Simulation summary

monoclinic Nb₂TiWO₈ in Cm by LDA (remark: doubtful: it includes the strain energy of another functional's geometry) => E_form -2.7 eV/atom
MgHgSeTe in P3m1 by SevenNet-0 (machine-learned potential) => E_form -0.6 eV/atom
GeY2S4 in I-4m2 by MACE-MPA-0 (machine-learned potential) => E_form -1.5 eV/atom
orthorhombic Sr₂CaF₆ in Immm by GGA-PBE (remark: doubtful: it includes the strain energy of another functional's geometry) => E_form -3.9 eV/atom
WMoSTe3 in P3m1 by GGA-PBE (remark: doubtful: it includes the strain energy of another functional's geometry) => E_form -0.3 eV/atom
monoclinic ScY₂Al₂N₅ in C2/m by LDA => E_form -1.8 eV/atom
HfZr in Pm-3m by WC (remark: doubtful: it includes the strain energy of another functional's geometry) => E_form 0.1 eV/atom
monoclinic GaAl₃B₂N₆ in Cm by GGA-PBE (remark: doubtful: it includes the strain energy of another functional's geometry) => E_form -0.7 eV/atom
tetragonal Bi₂FeAlO₆ in P4/mmm by GGA-PBEsol (remark: doubtful: it includes the strain energy of another functional's geometry) => E_form -1.6 eV/atom
orthorhombic Sn₃VS₈ in Pmm2 by LDA (remark: doubtful: it includes the strain energy of another functional's geometry) => E_form -0.4 eV/atom
hexagonal Zr₃C in P6₃22 by GGA-PBE => E_form -0.4 eV/atom
rhombohedral Fe₃Sn₂ in R3̄m by GGA-PBEsol => E_form -0.1 eV/atom
hexagonal InAuTe in P6₃/mmc by GGA-PBE (remark: doubtful: it relaxed to a cell whose proportions differ from the given one's by over 8%) => E_form -0.1 eV/atom
Al3C2F in P-4m2 by GGA-PBE => E_form -0.3 eV/atom
Pb6S3SeTe2 in P3m1 by GGA-PBEsol => E_form -0.3 eV/atom
tetragonal ordered Sn₀.₂Si₀.₈C in I4̄ by PET-OMat-S (machine-learned potential) => E_form 0.0 eV/atom